Simulation summary

compound	space group	case	method	remark	result
LuPtSn intermetallic	P31m, trigonal	neutral vacancy on the Lu sublattice (V_Lu), 27 atoms per supercell	DFT-r2SCAN	-	density of states within about 0.4 eV of the Fermi energy 0.424 states/eV per atom
Ge6Si3C	Cm, monoclinic	-	MVS	-	density of states within about 0.4 eV of the Fermi energy 0.040 states/eV per atom
MgLaRu intermetallic	P31m, trigonal	Ni incorporated on the Ru sublattice (Ni_Ru) (next to 3 La and 6 Mg), 1 in every 9 substituted	DFT-PBEsol	-	density of states within about 0.4 eV of the Fermi energy 0.555 states/eV per atom
Ta4Mn6NiAu intermetallic	P-3m1, trigonal	-	AM05	-	density of states within about 0.4 eV of the Fermi energy 1.006 states/eV per atom
CuTi2Bi3 intermetallic	P-4m2, tetragonal	neutral Bi antisite on the Ti site (Bi_Ti), 24 atoms per supercell	DFT (LDA)	-	density of states within about 0.4 eV of the Fermi energy 0.717 states/eV per atom
zirconium titanium nitride Zr5Ti3N8	P4/mmm, tetragonal	Nb incorporated on the Zr sublattice (Nb_Zr) (site 3 of 3), Nb doping level: 20%	DFT-PBEsol	-	density of states within about 0.4 eV of the Fermi energy 0.380 states/eV per atom
B2 FeSi	-	Ta incorporated on the Fe sublattice (Ta_Fe), 1 in every 16 substituted	DFT-PBEsol	-	density of states within about 0.4 eV of the Fermi energy 0.465 states/eV per atom
cobalt platinum silicide CoPtSi	P4/nmm, tetragonal	-	DFT (LDA)	-	density of states within about 0.4 eV of the Fermi energy 0.846 states/eV per atom
Y5BSe4	I4/m, tetragonal	-	DFT-r2SCAN	-	density of states within about 0.4 eV of the Fermi energy 0.320 states/eV per atom
HfTi3Pd2 intermetallic	P4mm, tetragonal	-	rev-vdW-DF2	-	density of states within about 0.4 eV of the Fermi energy 0.769 states/eV per atom
vanadium tungsten nitride V3W3N4	P4mm, tetragonal	neutral vacancy on the N sublattice (v_N) (site 1 of 4), 40 atoms per supercell	DFT-HSE06	-	density of states within about 0.4 eV of the Fermi energy 0.377 states/eV per atom
rhombohedral V2O3	-	Br incorporated on the O sublattice (Br_O), 1 in every 24 substituted	DFT-PBEsol	doubtful	density of states within about 0.4 eV of the Fermi energy 0.635 states/eV per atom; spin polarization near E_F 16.89 %; total spin magnetic moment of the cell 10.7 μ_B; highest spin moment of any atom 1.143 μ_B
La2Rh3Au intermetallic	R-3m, rhombohedral	neutral vacancy on the Rh sublattice (V_Rh), 24 atoms per supercell	DFT-HSE06	-	density of states within about 0.4 eV of the Fermi energy 0.515 states/eV per atom
Pt5Al3 intermetallic	Pbam, orthorhombic	Ir incorporated on the Pt sublattice (Ir_Pt) (next to 5 Al and 7 Pt), 1 in every 20 substituted	mTASK	-	density of states within about 0.4 eV of the Fermi energy 0.229 states/eV per atom
Ca2MgCoS4	Pmm2	-	DFT-PBEsol	-	density of states within about 0.4 eV of the Fermi energy 0.474 states/eV per atom; spin polarization near E_F -43.55 %; highest spin moment of any atom 0.838 μ_B; CaMgS2–CaCoS2 mixing energy (Pmmn endmembers as reference) 97.42 meV per atom
A15 Cr3Si	-	Nb incorporated on the Si sublattice (Nb_Si), 1 in every 8 substituted	DFT-HSE06	-	density of states within about 0.4 eV of the Fermi energy 0.500 states/eV per atom